Simulation summary

[PET-MAD-S 1.6 (machine-learned potential)] hexagonal KNbS2 (P-6m2, No. 187) (remark: without LO-TO splitting): highest-frequency Γ mode without LO–TO splitting = 399 cm-1
[SevenNet-l3i5 (machine-learned potential)] monoclinic CoPt2Ni (P2/m, No. 10) (remark: without LO-TO splitting): highest-frequency Γ mode without LO–TO splitting = 269 cm-1
[DFT-LDA] orthorhombic Li4CuNCl2 (Immm, No. 71) (remark: without LO-TO splitting): highest-frequency Γ mode without LO–TO splitting = 861 cm-1
[rVV10] triclinic ZrAuCl6 (P-1, No. 2) (remark: without LO-TO splitting): highest-frequency Γ mode without LO–TO splitting = 327 cm-1
[hybrid DFT (HSE06)] tetragonal ScTaAg8 (P4/m, No. 83) (remark: without LO-TO splitting): highest-frequency Γ mode without LO–TO splitting = 210 cm-1
[DFT (r2SCAN)] tetragonal PbSiGe6 (I-4, No. 82), +2% biaxial strain in the (001) plane (remark: without LO-TO splitting): highest-frequency Γ mode without LO–TO splitting = 349 cm-1
[DFT (PBEsol)] monoclinic BeMg3SeTeS2 (Cm, No. 8), +0.8% uniaxial strain along [010] (remark: without LO-TO splitting): highest-frequency Γ mode without LO–TO splitting = 497 cm-1
[rVV10] monoclinic Hf3SnSe6Te2 (P2/m, No. 10) (remark: without LO-TO splitting): highest-frequency Γ mode without LO–TO splitting = 199 cm-1
[DFT (PBEsol)] Ti6O (P-31m), +2.4% uniaxial strain along [0001] (remark: without LO-TO splitting): highest-frequency Γ mode without LO–TO splitting = 507 cm-1
[DFT (r2SCAN)] KCaI2Br (P1), +1% biaxial strain in the (001) plane (remark: without LO-TO splitting): highest-frequency Γ mode without LO–TO splitting = 195 cm-1
[DFT (PBEsol)] monoclinic ScO2 (C2/m, No. 12) (remark: without LO-TO splitting): highest-frequency Γ mode without LO–TO splitting = 943 cm-1
[PET-OMat-S (machine-learned potential)] tetragonal CuIn4AlS8 (P-42m, No. 111) (remark: without LO-TO splitting): highest-frequency Γ mode without LO–TO splitting = 427 cm-1